Simulation summary

HSE06 run on an O vacancy with added H near the interface of SiO2 on the polar faces of GaN, 0.7 Å into the amorphous SiO2 from interface 1, the Ga face, (0001), of GaN against SiO2 (remark: one site in one model; includes a wider rearrangement of the stack; not checked against measurements) finished: binding energy (positive if bound) relative to interstitial H 3.9 Å into the amorphous SiO2 (Fermi level at the CBM of GaN) = 1.26 eV